DFT results

[WC] Pb3CdSnTe5 [Cm], (010) surface, 9.0 Å film: theoretical smallest direct gap = 1.008 eV
[r2SCAN-L] NbSe₅, two-dimensional structure (remark: doubtful): work function = 4.3 eV
[DFT (r2SCAN)] WSeTe, Ga substituting for W in a sheet, 25% Ga (remark: doubtful): work function = 5.3 eV
[DFT-PBEsol] Ti3Te [Pm-3n], neutral Te-on-Ti antisite, 32-atom cell: density of states within about 0.4 eV of the Fermi level = 1.151 states/eV per atom
[mBEEF] In₃Ga₃SeTe₅ [Cm]: theoretical smallest direct gap = 1.187 eV
[hybrid DFT (HSE06)] Pb₃SnSeTe₃ [P4mm]: theoretical widest gap near the Fermi level = 0.343 eV, theoretical gap between filled and empty levels = 0.343 eV
[DFT-PBEsol] BaZnO2 [Pna21], (010) surface, 11.0 Å film: surface energy = 0.5 J/m2
[SOGGA] Mn₅Co₂ [C2/c], (110) facet, 7.9 Å film (remark: doubtful): work function = 4.4 eV